Calculated properties

* unsupported (110) nanosheet comprising 3 cationic layers of orthorhombic Pbcn-ZrO₂, indexed on a 5.0 × 5.6 × 5.2 Å cell, bare: r²SCAN on r²SCAN+rVV10 geometries (remark: not checked against measurements; the Pbcn crystal isn't quite a minimum; it may have no barrier to the lower form; only metastable) surface energy (mean of both faces) 1.46 J/m², energy relative to the bulk monoclinic (P21/c) phase 720.0 meV per cation, magnitude of the difference between its faces' vacuum levels 0.01 eV
* unsupported (100) nanosheet comprising 8 cationic layers of t-HfO₂ (P42/nmc), indexed on a 3.6 × 3.6 × 5.2 Å cell, with 3 × (O replaced by NH) on each face per 37 Å² cell: one-shot HSE06 on r²SCAN+rVV10 orbitals and geometries (remark: not checked against measurements; it may have no barrier to the lower form; only metastable) surface energy (mean of both faces, relative to the crystal and free NH3 and H2O at 0 K) 2.62 J/m², energy relative to the bulk monoclinic (P21/c) phase and free NH3 and H2O at 0 K 906.5 meV per cation
* unsupported 6-cation-layer (100) slab cleaved from ferroelectric o-Hf₀.₅Zr₀.₅O₂ (Pca21), polar axis c, Hf and Zr in alternate planes, with 2 HCl taken up on each face per 26 Å² cell: LDA on r²SCAN+rVV10 geometries (remark: not checked against measurements) surface energy (mean of both faces, relative to the crystal and free HCl at 0 K) -0.38 J/m², energy relative to the bulk monoclinic (P21/c) phase and free HCl at 0 K -58.4 meV per cation, energy of the crystal that it was cut from relative to the bulk monoclinic (P21/c) phase 43.3 meV per cation, energy change from the bare film (per HCl taken up, negative if favorable) -1.755 eV
* a free-standing (10-10) film of 6 cation layers cut from wurtzite (P63mc) GaN, at +2% biaxial strain, bare: PBEsol on r²SCAN+rVV10 geometries (remark: not checked against measurements) surface energy (mean of both faces, relative to the equally strained crystal) 1.63 J/m², energy relative to the bulk wurtzite (P63mc) phase without strain 314.8 meV per cation, energy of the equally strained crystal that it was cut from relative to the bulk wurtzite (P63mc) phase without strain 22.9 meV per cation, magnitude of the difference between its faces' vacuum levels 0.01 eV
* a free-standing (0001) film of 2 cation layers cut from wurtzite (P63mc) ZnO, 2×2 cell, with 2 × (F⁻ added on the positive face and H⁺ added on the negative face) per 36 Å² cell: PBEsol on r²SCAN+rVV10 geometries (remark: not checked against measurements) surface energy (mean of both faces, relative to the crystal and free HF at 0 K) 0.30 J/m², energy relative to the bulk wurtzite (P63mc) phase and free HF at 0 K 170.1 meV per cation